Computed values

According to r²SCAN, ordered Hf0.75Ti0.25C (Pm-3m, No. 221) has a density of 10.95 g/cm³, an energy above competing phases of 47 meV/atom, a cohesive energy of 7.79 eV/atom and a states at Fermi level of 0.12 per eV per atom.
At the r²SCAN level, Y2CoVN4 (P21/c, No. 14) shows a volume of 12 Å³ per atom.